When acetylacetone (enol) adsorbed on bare WC(0001), ending in W (coverage 1.14 per nm², intact) is calculated with rev-vdW-DF2, the min. d(O–W), adsorbate O to surface W is 2.07 angstrom.